DFT results

PBE0-D3(BJ)//ωB97X-D3(BJ) gives the gas-phase conversion of WO(OH)Cl3 to WO(OH)2Cl2 via protonolysis by H2O with release of HCl (remark: the same calculation in ωB97M-V missed its lab check on transition metals' reaction enthalpies) a reaction enthalpy at 298 K of -1.6 kJ/mol.
ωB97M-V//ωB97X-D3(BJ) predicts that the product complex of the gas-phase abstraction RhF6 + SiCl3 → RhF5 + SiCl3F (triplet) (remark: not checked against measurements) has an enthalpy at 298 K relative to the separated reactants of -563.1 kJ/mol.